formula & space group & functional & result & expt. \\
\hline
C₈H₁₂N₁₂ & P2₁/c & r²SCAN+rVV10 shifted to the HSE06 gap & long-wavelength refractive index 1.80; high-frequency relative permittivity 3.24; refractive index n (λ = 589 nm) 1.89; long-wavelength Δn 0.271; double refraction for 589 nm light 0.376; Abbe number 9.7 & - \\
Sr2SnSe3 & C2/c & r²SCAN+rVV10 shifted to the HSE06 gap & long-wavelength refractive index 2.71; high-frequency relative permittivity 7.34; refractive index n (λ = 589 nm) 3.29; long-wavelength Δn 0.242; double refraction for 589 nm light 1.042; photon energy at which the direct absorption coefficient reaches 1 μm⁻¹ 2.24 eV & - \\
ZrO2 & Pnma & r²SCAN shifted to the HSE06 gap & long-wavelength refractive index 2.10; high-frequency relative permittivity 4.42; refractive index n (λ = 589 nm) 2.14; long-wavelength Δn 0.071; double refraction for 589 nm light 0.077; Abbe number 42 & ZrO2 (baddeleyite, P21/c): size of the birefringence 0.07 (single crystal, at 589 nm); ZrO2 (phase not stated): refractive index 2.1 (at 633 nm), electronic permittivity 4.8 (from refractive index squared) \\
CsAgMoBr₆ & C2 & r²SCAN+U+rVV10 shifted to the HSE06 gap & long-wavelength refractive index 2.17; high-frequency relative permittivity 4.72; refractive index n (λ = 589 nm) 1.96; long-wavelength Δn 0.430; double refraction for 589 nm light 0.646; photon energy at which the direct absorption coefficient reaches 1 μm⁻¹ 0.86 eV & - \\
Pa3NpN7 & Cmcm & r²SCAN shifted to the HSE06 gap & long-wavelength refractive index 3.10; high-frequency relative permittivity 9.61; refractive index n (λ = 589 nm) 3.46; long-wavelength Δn 0.020; double refraction for 589 nm light 0.008; photon energy at which the direct absorption coefficient reaches 1 μm⁻¹ 2.38 eV & - \\
FrMnGaF6 & Imma & r²SCAN+U shifted to the HSE06 gap & long-wavelength refractive index 1.50; high-frequency relative permittivity 2.26; refractive index n (λ = 589 nm) 1.51; long-wavelength Δn 0.004; double refraction for 589 nm light 0.004; Abbe number 76 & - \\
C₂₈H₂₄CoN₆O₈ & P1̄ & r²SCAN+rVV10 shifted to the HSE06 gap & long-wavelength refractive index 1.71; high-frequency relative permittivity 2.92; refractive index n (λ = 589 nm) 1.75; long-wavelength Δn 0.273; double refraction for 589 nm light 0.302; Abbe number 25 & - \\
RbK₂MnH₆ & Fm3̄m & r²SCAN shifted to the HSE06 gap & long-wavelength refractive index 1.70; high-frequency relative permittivity 2.90; refractive index n (λ = 589 nm) 1.74; photon energy at which the direct absorption coefficient reaches 1 μm⁻¹ 4.25 eV; calculated optical absorption onset relative to Eg 1.88 eV; photon energy at which the direct absorption coefficient reaches 10 μm⁻¹ 5.29 eV & - \\
Zn₄TeSe₃ & P4̄3m & r²SCAN+rVV10 shifted to the HSE06 gap & long-wavelength refractive index 2.55; high-frequency relative permittivity 6.48; refractive index n (λ = 589 nm) 2.80; photon energy at which the direct absorption coefficient reaches 1 μm⁻¹ 2.16 eV; calculated optical absorption onset relative to Eg 0.03 eV; photon energy at which the direct absorption coefficient reaches 10 μm⁻¹ 3.67 eV & - \\
Li₃OsO₄ & P2/c & r²SCAN shifted to the HSE06 gap & long-wavelength refractive index 2.19; high-frequency relative permittivity 4.78; refractive index n (λ = 589 nm) 2.34; long-wavelength Δn 0.158; double refraction for 589 nm light 0.230; photon energy at which the direct absorption coefficient reaches 1 μm⁻¹ 2.75 eV & - \\
HgMn₃Cl₈ & R3̄m & r²SCAN+U+rVV10 shifted to the HSE06 gap & long-wavelength refractive index 1.87; high-frequency relative permittivity 3.50; refractive index n (λ = 589 nm) 1.91; long-wavelength Δn 0.060; double refraction for 589 nm light 0.066; Abbe number 32 & - \\
Sr₆Pd₅O₁₅ & C2 & r²SCAN shifted to the HSE06 gap & long-wavelength refractive index 2.31; high-frequency relative permittivity 5.35; refractive index n (λ = 589 nm) 2.46; long-wavelength Δn 0.247; double refraction for 589 nm light 0.301; photon energy at which the direct absorption coefficient reaches 1 μm⁻¹ 2.64 eV & - \\